Calculated properties

* (10-1) CrInBi2O6 surface [#14], outermost layer O, subsurface O: r2SCAN+U E_CBM − E_SS (lowest unoccupied surface state) 0.67 eV, mean in-plane tensile surface stress 1.6 N/m
* ZnNi3La3 [#63], neutral Ni vacancy defect, 8f (0, 0.43, 0.58), under nickel-rich growth conditions: r2SCAN meta-GGA formation energy before relaxation 1.04 eV, net magnetic moment change Δμ 0.0 μ_B
* (10-11) α-Ga2O3 surface, outermost layer O, subsurface Ga, from the bulk band edges: HSE06 hybrid DFT electron affinity (EA) 4.5 eV [lab value: Ga2O3 (β): electron affinity = 4 eV (bulk)]
* GeSi3O8 [#154], vanadium atom occupying a Ge lattice site: r2SCAN with HSE06 band edges FWHM at room temperature of the luminescence from electron capture by a centre of charge +1 0.85 eV
* BaCuSF [P4/nmm], Cu vacancy, in the growth that favours it most: r2SCAN with HSE06 band edges E_form (E_F at midgap) -0.66 eV
* Hf2NiRuSb2 [I-42d], (001) surface, ending in Hf2Sb2 over NiRu, from the bulk band edges: r2SCAN meta-GGA electron affinity (EA) 3.2 eV
* sinoite (Si2N2O), F atom occupying an O lattice site neighboring a N-on-O antisite defect: HSE06 hybrid DFT total magnetic moment in charge state +1 1 μ_B, total magnetic moment in charge state 0 0 μ_B
* YF3 [#165], F vacancy defect, Wyckoff site 12g, x = 0.07, y = 0.37, z = 0.92, growth conditions minimizing the defect's E_form: r2SCAN with HSE06 band edges (remark: further charges may be stable) E_form (E_F at midgap) -1.98 eV
* Cd2HgS3 [#9], Li atom occupying a Cd lattice site, on the 4a site, fractional coordinates 0.5, 0.08, 0.5: r2SCAN+rVV10 with HSE06 band edges (remark: further charges may be stable) transition level (+/−) above E_v 0.15 eV, transition level (+/−) below E_c 1.38 eV
* (110) L12 Ir3V surface, outermost layer VIr, subsurface 2 Ir: r2SCAN meta-GGA electron work function 4.2 eV
* ZnTe [F-43m], interstitial Te, in the growth that favours it most: r2SCAN+rVV10 with HSE06 band edges E_form (E_F at midgap) 2.58 eV
* NH4ScAs2O7 [#14], Mg atom occupying a Sc lattice site: r2SCAN with HSE06 band edges (remark: further charges may be stable; The perfect crystal gains by a distortion that a defect or a carrier set off in another calculation, so it is probably unstable at 0 K, and these numbers are for the undistorted form) number of singly occupied orbitals in the 0 charge state 1, number of singly occupied orbitals in the -1 charge state 0.00
* (101) Nb5Ba2O9 surface [#123], outermost layer a half-occupied layer of O, subsurface BaNbO, NbO, BaNbO, 2 O and Nb2O2: r2SCAN meta-GGA electron work function 2.3 eV
* Nb2MoO8 [P1], interstitial Mo: r2SCAN with HSE06 band edges (remark: further charges may be stable) number of singly occupied orbitals in the +6 charge state 0.00, number of singly occupied orbitals in the +5 charge state 1, number of singly occupied orbitals in the +4 charge state 0.00, number of singly occupied orbitals in the +3 charge state 1
* (10-1) Ta2SrO6 surface [#12], outermost layer O, subsurface O and Ta: r2SCAN meta-GGA Δz of surface O (positive away from the slab center) -0.02 Å
* (103) Au2BaSe2 surface [#141], outermost layer a half-occupied layer of Au, subsurface Se: r2SCAN+rVV10 surface formation energy 0.5 J m⁻²